Simulation summary

formula & space group & case & functional & result \\
\hline
Sn2Si3C2Ge3 & Cm & (010) surface, 3.8 Å film & DFT-PBE & average distance from each atom to its closest neighbor 2.046 Å; geometric slab thickness excluding atomic radii 4.355 Å; shortest interatomic distance 1.789 Å \\
hexagonal iron germanide & P6/mmm & (10$\bar{1}$0) slab, 5.7 Å film & DFT-PBE & average distance from each atom to its closest neighbor 2.421 Å; geometric slab thickness excluding atomic radii 4.351 Å; shortest interatomic distance 2.386 Å \\
rocksalt potassium iodide & - & (001) slab, 7.0 Å film & DFT-PBEsol & average distance from each atom to its closest neighbor 3.465 Å; geometric slab thickness excluding atomic radii 3.614 Å; shortest interatomic distance 3.465 Å \\
rocksalt calcium selenide & - & (110) slab, 4.2 Å film & DFT-PBE & average distance from each atom to its closest neighbor 2.791 Å; geometric slab thickness excluding atomic radii 2.264 Å; shortest interatomic distance 2.791 Å \\
zirconium titanate (ZrTiO$_{4}$) & P2$_{1}$ & (100) slab, 9.7 Å film & DFT (LDA) & average distance from each atom to its closest neighbor 1.931 Å; geometric slab thickness excluding atomic radii 8.996 Å; shortest interatomic distance 1.774 Å \\
silver indium sulfide (AgInS$_{2}$) & Pna2$_{1}$ & (010) slab, 8.2 Å film & DFT (r2SCAN) & average distance from each atom to its closest neighbor 2.445 Å; geometric slab thickness excluding atomic radii 7.099 Å; shortest interatomic distance 2.350 Å \\
Sn$_{2}$S$_{3}$Se & Pm & sheet, 2 layers & PBE+D3(BJ) & average distance from each atom to its closest neighbor 2.608 Å; out-of-plane distance between the outermost atoms 9.005 Å; avg. interlayer spacing 5.998 Å \\
indium bismuthide (InBi) & - & (100) film, about 12 Å thick, with Sb for the outermost Bi & DFT-PBEsol & average distance from each atom to its closest neighbor 3.016 Å; out-of-plane distance between the outermost atoms 9.494 Å; shortest interatomic distance between a substituted site and the remainder of the film 2.938 Å \\